Computed values

## Ba3MgTe4 [Pm-3m]
PET-OMAD-S (machine-learned potential) results
remark: doubtful: the cell and its end members may not have kept one structure
ΔE_mix vs. Fm-3m BaTe and Fm-3m MgTe: 136.0 meV atom⁻¹